anatase-type ZrO2 (I41/amd), (110) surface, 8.5 Å film
functional: GGA-PBE
electron affinity (EA): 2.68 eV
observed: ZrO2 (phase not stated): electron affinity 2.5 eV

Ge, (001) face, 10.1 Å film, hydrogen-capped
functional: GGA-PBE
electron affinity (EA): 3.86 eV

Al6As2PSb3 (Cm, #8), (010) face, 18.7 Å film
functional: HSE
electron affinity (EA): 4.17 eV

Al2CS (R3m, #160), (11-20) face, 6.9 Å film
functional: GGA-PBE
electron affinity (EA): 3.72 eV

α-cristobalite-like CO2, (100) face, 4.1 Å film
functional: HSE06@PBE
electron affinity (EA): 2.60 eV

hafnium zirconium oxide (HfZrO4) (Pmmn, #59), (100) face, 7.2 Å film
functional: GGA-PBEsol
electron affinity (EA): 2.35 eV

MoSeTe (R3m), sheet, 3 layers
functional: DFT-LDA
remark: doubtful
electron affinity (EA): 5.42 eV

zinc tin nitride (ZnSnN2) (P3m1, #156), (11-20) face, 6.8 Å film
functional: HSE
electron affinity (EA): 5.02 eV

rhombohedral MoS2, sheet, 2 layers
functional: DFT-LDA
remark: doubtful
electron affinity (EA): 4.49 eV
observed: MoS2 (P63/mmc): electron affinity 4 eV

Ta2O5 (Pmmn), (010) surface, 13.0 Å film
functional: GGA-PBEsol
electron affinity (EA): 4.73 eV
observed: Ta2O5 (phase not stated): electron affinity 3.2 eV

Sc2CO (P-6m2, #187), (11-20) face, 3.8 Å film
functional: GGA-PBEsol
electron affinity (EA): 2.60 eV

lead oxide (PbO) (P4/nmm, #129), sheet, 4 layers
functional: HSE06@PBE
electron affinity (EA): 2.58 eV

AgSO3F (C2/m, #12), sheet, 2 layers
functional: HSE06@PBE
electron affinity (EA): 4.14 eV

Pb3S2Se (C2/m, #12), (100) face, 12.9 Å film
functional: PW91
electron affinity (EA): 3.64 eV

In3NPAs (P3m1, #156), (11-20) face, 4.0 Å film
functional: GGA-PBE
electron affinity (EA): 3.83 eV

In2CS (R3m, #160), (11-20) face, 11.5 Å film
functional: PBE0
electron affinity (EA): 3.93 eV